* α-quartz silica (#154), nitrogen-sulfur pair ($\mathrm{N_{O}}$–$\mathrm{S_{O}}$), charge +1, C1 symmetry, atom: the defect's N, with 1 S and 2 Si as neighbours: DFT-r2SCAN ω$_E$ (stiffest axis, all other atoms clamped) 885 1/cm, middle principal Einstein frequency of the atom with the rest of the lattice held fixed 712 1/cm, lowest vibrational wavenumber from the single-atom partial Hessian (all other atoms frozen) 356 1/cm